Computed values

Calculations on an isolated slab with 8 metal-atom layers built from bulk P42/nmc ZrO2 in the (112) orientation (indexed on a 3.6 × 3.6 × 5.2 Å cell, with 2 H2O taken up on each face per 37 Å² cell) with r2SCAN on r2SCAN+rVV10 geometries (remark: the same calculation in r2SCAN+rVV10 missed its lab check; it may have no barrier to the lower form; only metastable) yield a γ_surf (mean of both faces, relative to the crystal and free H2O at 0 K) of 0.09 J/m² and a mean H2O uptake energy per molecule, relative to the adsorbate-free film (negative if downhill) of -1.868 eV.

With r2SCAN+rVV10, we obtain for a free-standing (111) film of 5 cation layers cut from monoclinic (P21/c) HfO2 (with 1 HCl taken up on each face per 49 Å² cell) (remark: not checked against measurements) a γ_surf (mean of both faces, relative to the crystal and free HCl at 0 K) of 1.03 J/m², an excess energy over the bulk monoclinic (P21/c) polymorph and free HCl molecules at 0 K of 313.3 meV per cation and a mean HCl uptake energy per molecule, relative to the adsorbate-free film (negative if downhill) of -2.114 eV.